1. P impurity at the Σ9 (221)[1-10] symmetric tilt grain boundary in face-centered cubic Ir, one solute atom per 0.89 nm²: r2SCAN meta-GGA (remark: not checked against measurements) segregation energy to the free surface, referenced to a substitutional solute in bulk Ir, without solute migration to another surface site after cleavage (negative favours segregation) -3.55 eV